Calculated properties

orthorhombic YCoSi2 [Cmcm] by TASK (remark: not checked against measurements) -> spin-summed Fermi surface area 24.0 Å⁻², average Fermi velocity 6.12 ×10⁵ m/s, density of states at the Fermi level 0.403 states/(eV atom)